Simulation summary

crystal  symmetry  system  method  result
LuNaO2  I4_1/amd, no. 141  magnesium substitutional on sodium, on 1 of 8 sublattice sites  PBE  lattice parameter a 4.530 Å; unit cell dimension c 10.14 Å; mean dopant–neighbour distance over the 4 closest atoms 2.108 Å; relative variation of the volume per atom 0.758 %
CoSb2Te4  R-3m, no. 166  2D slab, thickness 1 layer  rev-vdW-DF2  calculated E_gap 0.00 eV
LaP2Ru2(100) surface  I4/mmm, no. 139  8.1 Å thick film  LDA  DOS within ~0.2 eV of E_F 0.683 states/eV per atom
Al2AsInP2  Imm2, no. 44  -  SCAN  calculated E_gap 1.65 eV